DFT results

Formula & Space group & Functional & Single-crystal elastic constant C44 [GPa] & Polycrystalline Poisson's ratio ν (Hill average) & Longitudinal acoustic velocity (polycrystalline average) [km s⁻¹] & Transverse sound velocity vt of the polycrystalline aggregate [km s⁻¹] & Debye temperature derived from elastic moduli [K] \\
\hline
NiPd4Al5 & P4/mmm & PET-OMat-S (machine-learned potential) & 84.00 & 0.342 & 5.504 & 2.700 & 374.0 \\